{"formula": "a-Se40Ge27S20Sb13", "xc": "r2SCAN+rVV10", "remark": "a learned potential made the glass", "ρ [g/cc]": 4.264, "tensile modulus [GPa]": 21.6, "average atomic coordination": 2.68, "average nearest-neighbor bond length [Å]": 2.425, "ΔE_form [eV atom⁻¹]": -0.200}
{"formula": "a-ZrO2–La2O3–HfO2 (63.9 mol% ZrO2, 18.3 mol% La2O3, 17.8 mol% HfO2)", "xc": "r2SCAN+rVV10", "remark": "a learned potential made the glass", "ρ [g/cc]": 6.271, "tensile modulus [GPa]": 115, "average coordination number of the cations": 6.54, "average nearest-neighbor bond length [Å]": 2.250, "ΔE_form [eV atom⁻¹]": -3.72}